Calculated properties

[rev-vdW-DF2] uncoated Cu₂O(111) substrate, ordered monolayer of the thiol C4H10S (R-SH → RS* + H*, R = butyl, H* on a surface anion), packing density 3.23 molecules/nm², 1 per supercell (remark: not checked against measurements; a non-stoichiometric surface may be more stable; includes a rearrangement of the surface): reaction energy per molecule relative to the uncoated surface and gas-phase molecules (negative = favorable) = -1.98 eV, areal reaction energy ΔE/A (uncoated surface and gas as reference, ΔE < 0 favorable) = -6.4 eV/nm²
[LC-ωPBE-D3(BJ)/SMD//B3LYP-D4 with no outer waters and a literature proton hydration energy] the aqueous equilibrium [Ru(C3H2O4)(H2O)4]⁺ ⇌ [Ru(C3H2O4)(OH)(H2O)3] + H⁺, ligand, in any protonation state: malonate (remark: the same calculation in ωB97M-V/SMD missed its lab check; the method's mean absolute error on like measurements is 4.1 log units): −log₁₀ Ka (T = 25 °C) = 1.3
[DFT (r2SCAN)] amorphous GaZnO_x (Ga/Zn = 1/5), Zn atom (neighbours O at 1.90, 1.93, 1.98 and 2.02 Å; nearest metal Zn at 2.73 Å; 4.25 Å from the defect) at an O vacancy (charge +1; the missing O was bonded to 1 Ga and 3 Zn; nearest metals Ga at 1.7 Å, Zn at 1.8 Å, Zn at 2.8 Å, Zn at 2.8 Å and Zn at 3.1 Å) (remark: a learned potential made the glass; this form is never the stable one in HSE06): site-projected s spin magnetisation (PAW sphere) = 0.004 electrons, p-orbital spin population in the atom's PAW sphere = 0.004 electrons, nd↑ − nd↓ in the atom's PAW sphere = 0.002 electrons
[RPA@PBEsol//r²SCAN+rVV10] hydroxylated m-HfO₂(1̄11) (2.3 nm⁻² terminal OH, 2.3 nm⁻² bridging OH) with 4.6 nm⁻² adsorbed HCl, reaction HCl(g) → HCl(surface, split or whole), surface unit cell of 1.31 nm² (remark: not checked against measurements): average reaction energy from zero to this coverage = -1.42 eV
[LAK + Landauer transport] CsCl-type IrAl(110) / Si-terminated fluorite NiSi2(111) junction, listed from the bottom up, strained by up to 1.6%, each crystal's close-packed rows turned from the last one's by 9° (remark: the same calculation in r2SCAN missed its lab check on sharp joins of pure metals; an idealized interface): AR = 7.39 fΩ m², average interface reflection coefficient for electrons coming from the IrAl below = 65.3 %, mean backscattering probability for electrons from the upper NiSi₂ = 81.7 %, Landauer–Büttiker conductance per unit area = 0.09939 ×10¹⁵ S/m²
[optB88-vdW//rev-vdW-DF2] an adlayer of CH3 on Si/Ti-terminated Ti5Si3(0001), 1.44 nm² cell (remark: not checked against measurements; the surface itself rearranges; its magnetic state may differ from rev-vdW-DF2's): average adsorption energy per adsorbate at a coverage of 11.8 nm⁻² (negative if bound) = -1.48 eV
[ωB97M-V//ωB97X-D3(BJ)] gaseous GeH2(iBu), name: dihydrido(isobutyl)germanium: Ge(4p) character of the hole left by vertical ionisation = 72 %, Ge(4s) character of the hole left by vertical ionisation = 9 %, H(1s) character of the hole left by vertical ionisation = 9 %, C(2p) character of the hole left by vertical ionisation = 7 %, rms radius of the orbital vacated by ionization without geometry relaxation = 1.7 Å
[DFT (r2SCAN)] TiN(111)/o-Hf₀.₅Zr₀.₅O₂/TiN(111) capacitor with 5.6 excess O atoms/nm², O atom (bonded to 1 B at 1.49 Å, 3 Hf at 2.17 to 2.27 Å and 1 Zr at 2.65 Å; bonded to the added B; 2.6 Å into the orthorhombic Hf0.5Zr0.5O2 from the electrode's outer plane that the polarization points towards) at interstitial B (1.6 Å into the orthorhombic Hf0.5Zr0.5O2 from the electrode's outer plane that the polarization points towards) in a stack (remark: one small model of the interface; the oxide has a head-to-head domain wall; includes a wider rearrangement of the stack; atoms move off their sites): ground-state QTAIM charge of O = -1.51 e, occupancy gain of the atom carrying the core hole (states within about ±1 eV of EF) = -0.01
[r²SCAN+rVV10] Si(001)-2×1 with all other surface sites capped by H, band of the symmetric Si-H stretch of SiH3 bonded to Ge (one mode per cell) at the reacting site after the step SiH4(g) → SiH3* + H* (at the two atoms of one dimer (bare Ge and bare Ge)), 2.4 nm² supercell (remark: not checked against measurements; this method's intensities are noisy on Si and Ge, and weak ones by twofold or more; the product may have lower forms): integrated IR absorption intensity per cell, polarised along the surface normal = 31 km/mol
[ωB97M-V//ωB97X-D3(BJ)] the gas-phase dissociative ionization e⁻ + SbCl2(SH) → SbCl2 + SH⁺ + 2 e⁻ (remark: not checked against measurements): thermochemical onset at 0 K = 12.94 eV
[LAK on r²SCAN geometries] low-density amorphous InGaZnO₄ (4.75 g/cm³), H atom (of a hydroxyl; nearest O at 1.002 and 1.61 Å; its O has Ga at 1.96 Å (which has 3 O), Ga at 2.17 Å (5 O), In at 2.22 Å (5 O)) at an O vacancy holding two H (charge +2; as one H on metal and a hydroxyl; the missing O was bonded to 1 Ga and 2 Zn; nearest metals Ga at 1.8 Å, Zn at 2.5 Å, Zn at 2.8 Å, In at 3.1 Å and Ga at 3.7 Å) (remark: such values missed their lab check, which had only other elements; a learned potential made the glass): ²H quadrupole coupling constant C_Q = 0.184 MHz, asymmetry parameter η of the electric field gradient tensor = 0.02
[ωB97M-V/SMD//B3LYP-D4 with 12 explicit outer waters] aqueous-phase complex formation equilibrium [In(H₂O)₆]³⁺ + CHN₄⁻ ⇄ [In(CHN₄)(H₂O)₅]²⁺ + H₂O, ligand, in any protonation state: tetrazolate (remark: this method missed its lab check; the method's mean absolute error on like measurements is 1.8 log units): decadic logarithm of the complexation constant at 25 °C = 5.4, ΔG°_rxn(25 °C) = -30.9 kJ/mol